r²SCAN+SOC predicts that Ag$_{2}$Hf$_{2}$ScY in P$\bar{1}$ (remark: doubtful: it includes the strain energy of another functional's geometry) has an energy relative to the composition-weighted average of ScHfAg and YHfAg in their Cmcm forms of 11.03 meV/atom.

TASK gives tetragonal PtS (+2% uniaxial deformation along [100], cell otherwise fixed) a computed energy gap of 0.87 eV. Measurements on unstrained PtS (P42/mmc) find an optical gap of 0.8 eV (298 K).

GGA-PBEsol gives Ra3SrSe4 in Cmmm (on the lattice of Ra3SrS4) (remark: without LO-TO splitting) an ω$_{max}$(Γ) of 158 cm⁻¹.

GGA-PBEsol gives Rh$_{6}$TiV in P4/mmm (remark: without LO-TO splitting) an ω$_{max}$(Γ) of 260 cm⁻¹.

r²SCAN gives ScAlPAs in R3m (-1% biaxial strain in the (11-20) plane) an energy difference ΔE with respect to the unstrained lattice of 1.778 meV/atom and a mean in-plane stress σ$_{∥}$ (positive = tensile) of -1.155 GPa.

GGA-PBEsol gives ordered Sc$_{0.25}$In$_{0.25}$Ga$_{0.5}$N in P3m1 (at 3 gigapascals) (remark: without LO-TO splitting) an ω$_{max}$(Γ) of 693 cm⁻¹.

r²SCAN predicts that Pd$_{3}$Ti$_{2}$Zn$_{6}$Zr in Imm2 has a mass per unit volume of 8.278 g cm⁻³, an average nearest-neighbor distance ⟨d$_{NN}$⟩ of 2.644 Å, an a of 4.385 Å, a unit-cell parameter b of 13.15 Å, a lattice parameter c of 6.252 Å and an average bond length from Ti to its 8 closest atoms of 2.651 Å.

HSE06+D3(BJ) predicts that PtPdSe4 in C2/m (+1.5% biaxial strain in the (100) plane) has a V/N of 19.0 Å^3/atom.

revTPSS predicts that ordered Ba$_{0.5}$Sr$_{0.25}$Ca$_{0.25}$Te in P2/m (remark: doubtful: it includes the strain energy of another functional's geometry) has an enthalpy of formation of -1.84 eV per atom.

HSE06 predicts that L12 CrNi3 in Pm-3m (+2% uniaxial strain along [001]) has a computed energy gap of 0.00 eV.

LDA gives BaFMgP in P4/nmm a V/N of 20.9 Å^3/atom.

GGA-PBEsol gives CuRh$_{5}$ in P4/mmm a ρ$_{ph}$(300 K) in the ab plane of 7.690 micro-ohm cm, a c-axis electron-phonon resistivity at room temperature of 9.856 micro-ohm cm, an e-ph coupling constant of 0.344 and a mean free path of electrons at room temperature of 6.204 nm.